formula & case & method & remark & result \\
\hline
amorphous InGaZnO4 of low density (4.75 g/cm³) & H atom (neighbours Zn at 1.78 Å (which has 3 O); nearest O at 2.42 and 2.65 Å; H at 2.17 Å) with the most spin in its sphere at an O vacancy holding two H (charge +1; as two H on metals; the missing O was bonded to 1 In and 3 Zn; nearest metals Zn at 1.8 Å, In at 2.0 Å, Zn at 2.1 Å, Zn at 3.0 Å and Zn at 3.1 Å) & HSE06 on r²SCAN geometries & a learned potential made the glass; the structure isn't a minimum in HSE06; this form is never the stable one in HSE06 & integrated s spin density within the atom's PAW sphere 0.291 electrons \\
amorphous In-Ga-Zn oxide (In:Ga:Zn = 1:3:6) & Zn atom (neighbours O at 1.94, 1.97, 2.00 and 2.37 Å; nearest metal Ga at 2.84 Å; 2.07 Å from the defect) at an O vacancy (charge +1; the missing O was bonded to 1 Ga and 3 Zn; nearest metals Ga at 1.7 Å, Zn at 2.1 Å, Zn at 2.4 Å, Zn at 2.7 Å and Zn at 3.3 Å) & LAK on r²SCAN geometries & a learned potential made the glass; this form is never the stable one in HSE06 & integrated s spin density within the atom's PAW sphere 0.004 electrons; p spin population ρ_p inside the atom's PAW sphere 0.004 electrons; d-projected spin population within the atomic PAW sphere 0.013 electrons \\
a-GaZnO (Ga:Zn = 1:5) & Zn atom (neighbours O at 1.94, 1.95 and 2.02 Å; nearest metal Zn at 2.76 Å; 1.75 Å from the defect) at an O vacancy (charge +1; the missing O was bonded to 4 Zn; nearest metals Zn at 1.8 Å, Zn at 1.9 Å, Zn at 2.4 Å, Zn at 3.0 Å and Zn at 3.1 Å) & HSE06 on r²SCAN geometries & a learned potential made the glass; this form is never the stable one in HSE06 & integrated s spin density within the atom's PAW sphere 0.054 electrons; p spin population ρ_p inside the atom's PAW sphere 0.053 electrons; d-projected spin population within the atomic PAW sphere 0.009 electrons \\
amorphous Ga2O3 & H atom (neighbours Ga at 1.55 Å (which has 4 O); nearest O at 2.61 and 2.65 Å) at an O vacancy holding one H (charge 0; as H on metal; the missing O was bonded to 3 Ga; nearest metals Ga at 1.7 Å, Ga at 1.9 Å, Ga at 2.5 Å, Ga at 3.3 Å and Ga at 3.3 Å) & LAK on r²SCAN geometries & a learned potential made the glass; this form is never the stable one in HSE06 & integrated s spin density within the atom's PAW sphere 0.029 electrons \\
In-Ga-Zn oxide (amorphous, 1:3:2 metal atomic ratio) & Zn atom (neighbours O at 1.89, 1.89 and 1.93 Å; H at 1.86 Å; nearest metal Zn at 2.86 Å; 1.86 Å from the defect) at interstitial H (charge 0; as H on metal; nearest metals Zn at 1.7 Å, Zn at 1.9 Å, Zn at 2.7 Å, In at 2.8 Å and Zn at 2.8 Å) & HSE06 on r²SCAN geometries & a learned potential made the glass; this form is never the stable one in HSE06 & integrated s spin density within the atom's PAW sphere -0.009 electrons; p spin population ρ_p inside the atom's PAW sphere 0.007 electrons; d-projected spin population within the atomic PAW sphere 0.036 electrons \\
a-GaZnO (Ga:Zn = 2:1) & Zn atom (neighbours O at 1.94, 1.98, 2.05, 2.22 and 2.27 Å; nearest metal Ga at 3.12 Å; 3.34 Å from the defect) at an O vacancy holding one H (charge 0; as H on metal; the missing O was bonded to 2 Ga and 1 Zn; nearest metals Ga at 1.6 Å, Ga at 1.8 Å, Zn at 2.1 Å, Ga at 3.2 Å and Ga at 3.3 Å) & LAK on r²SCAN geometries & a learned potential made the glass; this form is never the stable one in HSE06 & integrated s spin density within the atom's PAW sphere 0.003 electrons; p spin population ρ_p inside the atom's PAW sphere 0.003 electrons; d-projected spin population within the atomic PAW sphere 0.004 electrons \\
a-InZnO (In:Zn = 1:5) & In atom (neighbours O at 2.04, 2.09, 2.11, 2.26 and 2.28 Å; nearest metal Zn at 3.05 Å; 4.78 Å from the defect) at an O vacancy holding two H (charge +1; as two H on metals; the missing O was bonded to 4 Zn; nearest metals Zn at 1.8 Å, Zn at 1.9 Å, Zn at 2.3 Å, Zn at 2.4 Å and Zn at 3.1 Å) & LAK on r²SCAN geometries & a learned potential made the glass; the structure isn't a minimum in HSE06; this form is never the stable one in HSE06 & integrated s spin density within the atom's PAW sphere -0.001 electrons; p spin population ρ_p inside the atom's PAW sphere -0.001 electrons; d-projected spin population within the atomic PAW sphere 0.001 electrons \\